First-principles data

At the PBEsol level, Al substituting for Hg in Cd2HgZnS4 (space group P3m1) (1 in 4) shows an a-axis lattice constant of 4.031 Å, a c lattice constant of 13.25 Å, a ⟨d⟩ from the doped site to its 4 NNs of 2.301 Å and a change in cell volume per atom of -0.569 %.

At the r²SCAN level, Ni substituting for Pd in LiPdAl2 (space group Fm-3m) (25% Ni) (remark: doubtful) shows a density of electronic states g(E) within roughly 0.4 eV on either side of the Fermi level of 0.210 states/eV per atom.

At the PBE level, the (10-10) surface of PtCuSn2 (space group P-3m1) (3.5 Å film) shows a density of electronic states g(E) within roughly 0.2 eV on either side of the Fermi level of 0.431 states/eV per atom.

At the PBEsol level, Al2 Cd3 Hg1 Pd2 (space group #6) shows a formation energy from the elements of -0.26 eV atom⁻¹.